With r²SCAN, we obtain for a Zn atom (bonded to 4 O; 2.65 Å from the defect) at interstitial H (charge +1; as a hydroxyl; nearest metals Zn at 2.3 Å, Zn at 2.4 Å, Zn at 2.5 Å, Zn at 2.6 Å and In at 2.8 Å) in amorphous In-Ga-Zn oxide (In:Ga:Zn = 1:3:6) (remark: not checked against measurements; a learned potential made the glass; includes a lasting rearrangement of the glass; without the cell's charged background, about 0.2 eV higher per unit of positive charge; with the core hole its sign may differ) an initial-state zinc 1s core-electron binding energy minus its mean value in the film without defects of 0.07 eV and an initial-state Zn 1s core-level shift (CLS) from the same atom's binding energy in the pristine structure of -0.29 eV.
With r²SCAN, we obtain for a Zn atom (bonded to 4 O; to 5 O without the defect; 2.22 Å from the defect) at an O vacancy holding one H (charge +1; as H on metal; the missing O was bonded to 4 Zn; nearest metals Zn at 1.7 Å, Zn at 2.0 Å, Zn at 2.2 Å, Zn at 2.7 Å and Zn at 3.2 Å) in amorphous gallium zinc oxide with an atomic Ga:Zn ratio of 1:2 (remark: not checked against measurements; a learned potential made the glass; without the cell's charged background, about 0.2 eV higher per unit of positive charge; with the core hole its sign may differ) an initial-state zinc 1s core-electron binding energy minus its mean value in the film without defects of 0.36 eV and an initial-state Zn 1s core-level shift (CLS) from the same atom's binding energy in the pristine structure of 0.60 eV.
With r²SCAN, we obtain for a Zn atom (bonded to 4 O; 3.38 Å from the defect) at an O vacancy (charge 0; the missing O was bonded to 2 In and 2 Zn; nearest metals Zn at 1.7 Å, In at 2.1 Å, In at 2.1 Å, Zn at 2.7 Å and Zn at 3.3 Å) in amorphous In-Zn oxide (In:Zn = 1:2) (remark: not checked against measurements; a learned potential made the glass; it may ionize in a larger cell; with the core hole its sign may differ) an initial-state zinc 1s core-electron binding energy minus its mean value in the film without defects of 0.06 eV and an initial-state Zn 1s core-level shift (CLS) from the same atom's binding energy in the pristine structure of -0.02 eV.
With r²SCAN, we obtain for a Zn atom (bonded to 4 O; 2.97 Å from the defect) at interstitial H (charge -1; as a hydroxyl; nearest metals Zn at 2.3 Å, Zn at 2.3 Å, Ga at 2.4 Å, Zn at 2.4 Å and Zn at 2.6 Å) in amorphous gallium zinc oxide with an atomic Ga:Zn ratio of 1:5 (remark: not checked against measurements; a learned potential made the glass; it may ionize in a larger cell; metals trap two of the electrons, and in HSE06 such forms are almost never as stable as charge +1; without the cell's charged background, about 0.2 eV higher per unit of positive charge; with the core hole its sign may differ) an initial-state zinc 1s core-electron binding energy minus its mean value in the film without defects of 0.23 eV and an initial-state Zn 1s core-level shift (CLS) from the same atom's binding energy in the pristine structure of 0.03 eV.
Calculations on a Zn atom (with a share of the trapped electrons; neighbours O at 1.96, 2.01 and 2.01 Å; nearest metal Zn at 2.80 Å; 1.48 Å from the defect) at an O vacancy (charge 0; the missing O was bonded to 1 In and 3 Zn; nearest metals Zn at 1.5 Å, Zn at 1.5 Å, In at 2.1 Å, Zn at 2.5 Å and Zn at 3.0 Å) in amorphous In-Zn oxide (In:Zn = 1:3) with r²SCAN (remark: not checked against measurements; a learned potential made the glass; it may ionize in a larger cell; with the core hole its sign may differ) yield an initial-state zinc 1s core-electron binding energy minus its mean value in the film without defects of 0.76 eV and an initial-state Zn 1s core-level shift (CLS) from the same atom's binding energy in the pristine structure of 0.80 eV.